First-principles data

formula	space group	case	method	percentage ratio of third-order to harmonic forces under classical thermal sampling	percent of heat-carrying phonon scattering due to four-phonon processes	percentage of lattice thermal conductivity from wave-like tunnelling
orthorhombic cerium iodosulfide	Pbca	temp. 600 K	r2SCAN+rVV10	25	11	27